mBJ run on Be1 Os1 Si1 (I4mm) (remark: doubtful) finished: hole mass (harmonic mean over directions) = 0.189 m_e
PET-MAD-S 1.6+D3(BJ) (machine-learned potential) run on chalcopyrite CuBS₂, uniaxial strain ε = +1.5% along [001] finished: volume = 14 Å³/atom
r2SCAN+SOC run on Ag3 Cu1 (Pm3̄m), constrained to the PdAg₃ lattice (remark: doubtful) finished: mean Fermi velocity = 10.21 10⁵ m/s
HSEsol run on Hf3STe2Se3 (P1) finished: calculated band gap = 0.7 eV
MACE-MPA-0 (machine-learned potential) run on ordered MnCd₀.₅Hg₀.₅S₁.₅Se₀.₅ (Pm), constrained to the Zn₂CdHgS₃Se lattice finished: lowest optical phonon at the zone centre (negative if imaginary) = 24.76 cm⁻¹
DFT (r2SCAN) run on Br2 Cl4 Pt1 Tl2 (I4/mmm) finished: mean electron effective mass = 0.57 m_e
hybrid DFT (HSE06) run on Mg1 Mn1 Si1 (P4/nmm) finished: density of states within about 0.4 eV of the Fermi level = 0.289 states/eV per atom, spin polarisation near the Fermi level = -18.65 %, largest spin moment on one atom = 4.135 μB
revTPSS run on Hf1 O8 Si3 (C2/m) finished: calculated smallest direct gap = 3.581 eV
DFT (PBEsol) run on As1 Na1 S2 (Cc) finished: static dielectric constant = 10
DFT (r2SCAN) run on Cs1 F4 O2 Os1 Rb1 (Cm), +1.5% equibiaxial strain in (001) finished: energy relative to the unstrained cell = 1.275 meV/atom, mean in-plane stress, positive in tension = 0.760 GPa
DFT (PBEsol) run on Al4 Sr1 Y1 (F4̄3m), +1% equibiaxial strain in (110) finished: volume = 21 Å³/atom
DFT-LDA run on Ba2Ga2Al2Se5S3 (P1) (remark: doubtful: it includes the strain energy of another functional's geometry) finished: energy of mixing from BaGaAlS4 and BaGaAlSe4 in the P4/nbm structure = 5.252 meV/atom
DFT (PBEsol) run on ordered Ga₁.₅Al₀.₅AsN (Cmm2) finished: volume = 16 Å³/atom
DFT (r2SCAN) run on Ag1 Au1 Ir2 Sn8 (I4/mmm) finished: lattice constant a = 6.500 Å, lattice constant c = 13.21 Å, density = 9.756 g/cm³, mean distance to the nearest neighbour = 2.798 Å, shortest distance from Au to its first shell of neighbours = 2.877 Å, longest distance from Au to its first shell of neighbours = 2.877 Å
PET-OMat-S (machine-learned potential) run on Pb3 Pt5 (Cmmm), constrained to the Rh₅Pb₃ lattice (remark: without LO-TO splitting) finished: highest zone-center phonon frequency = 167 cm-1
DFT (r2SCAN) run on ordered MgS₀.₂₅Se₀.₅Te₀.₂₅ (P4̄m2), uniaxial strain ε = +1.6% along [110] finished: lattice constant a = 4.294 Å, lattice constant c = 11.75 Å, density = 3.179 g/cm³, mean distance to the nearest neighbour = 2.572 Å, shortest distance from Se to its first shell of neighbours = 2.582 Å, longest distance from Se to its first shell of neighbours = 2.592 Å
hybrid DFT (HSE06) run on InFeB2O6 (R-3), -2% uniaxial strain along [11-20] (remark: not the ground state) finished: calculated band gap = 3.5 eV
GFN1-xTB (tight binding) run on ordered In₀.₂₅Ga₀.₇₅N (R3m) finished: volume = 14 Å³/atom
DFT (PBEsol) run on Ag2 Cu3 Ni1 (P3̄m1), uniaxial strain ε = +1% along [0001] finished: lowest optical phonon at the zone centre (negative if imaginary) = 48.06 cm⁻¹
HSE06+D3(BJ) run on Ag1 Ge1 S2 Se1 (C2/m) finished: volume = 22 Å³/atom
DFT (PBEsol) run on As2 Ir2 Rb1 (I4/mmm) finished: density of states within about 0.2 eV of the Fermi level = 0.285 states/eV per atom
HSE03 run on Ba1 Ge2 La1 Zn2 (P3̄m1) finished: lowest optical phonon at the zone centre (negative if imaginary) = 69.23 cm⁻¹
HSE06+BSE run on O6 Sc1 Sr2 Ta1 (I4/m) finished: binding energy of the lowest direct exciton = 0.576 eV, refractive index at 589 nm with excitons = 2.193
PET-MAD-S 1.6 (machine-learned potential) run on MgAgAs-type TiPtGe, +1.5% equibiaxial strain in (110) finished: volume = 18 Å³/atom